Simulation summary

compound & symmetry & case & functional & remark & result \\
\hline
Sc$_2$Te$_3$ & R-3, no. 148 & (11-20) surface, film 14.1 angstroms in thickness & MACE-MPA-0 (machine-learned potential) & - & surface energy γ 0.46 J/m² \\
ZrAu$_2$Al$_2$ & P4/nmm, no. 129 & - & GGA-PBEsol & without LO-TO splitting & highest phonon wavenumber at q = 0 (without LO–TO splitting) 421 cm⁻¹ \\